Simulation summary

compound; system; theory; remark; total electron impact ionisation cross-section at 100 eV [Å²]; total electron impact ionisation cross-section at 200 eV [Å²]; total electron impact ionisation cross-section at 500 eV [Å²]; total electron impact ionisation cross-section at 1000 eV [Å²]
gaseous Si(SiMe3)Cl3; name: trichloro(trimethylsilyl)silane; binary-encounter-Bethe (BEB) theory on G0W0 levels//ωB97X-D3(BJ); not checked against measurements; 24.8; 19.0; 10.8; 6.45
gaseous InCl3(NMe3); name: trichloro(trimethylamine)indium; binary-encounter-Bethe (BEB) theory on G0W0 levels//ωB97X-D3(BJ); not checked against measurements; 24.3; 19.3; 11.4; 6.94
gaseous HfEtCl3; name: trichloro(ethyl)hafnium; binary-encounter-Bethe (BEB) theory on G0W0 levels//ωB97X-D3(BJ); not checked against measurements; 19.4; 15.1; 8.68; 5.22
gaseous HfClBr3; name: tribromochlorohafnium; binary-encounter-Bethe (BEB) theory on G0W0 levels//ωB97X-D3(BJ); not checked against measurements; 18.5; 14.0; 7.88; 4.70
gaseous NbF5(py); name: pentafluoro(pyridine)niobium; binary-encounter-Bethe (BEB) theory on Hartree-Fock orbitals with an ωB97M-V threshold; not checked against measurements; 18.0; 15.9; 10.2; 6.40
gaseous GeCl3Br; name: bromotrichlorogermane; binary-encounter-Bethe (BEB) theory on G0W0 levels//ωB97X-D3(BJ); not checked against measurements; 15.9; 12.1; 6.83; 4.07
gaseous BrF; name: bromine monofluoride; binary-encounter-Bethe (BEB) theory on G0W0 levels//ωB97X-D3(BJ); not checked against measurements; 4.89; 4.04; 2.46; 1.51
gaseous LuCl3; name: lutetium trichloride; binary-encounter-Bethe (BEB) theory on G0W0 levels//ωB97X-D3(BJ); not checked against measurements; 13.7; 11.0; 6.83; 4.38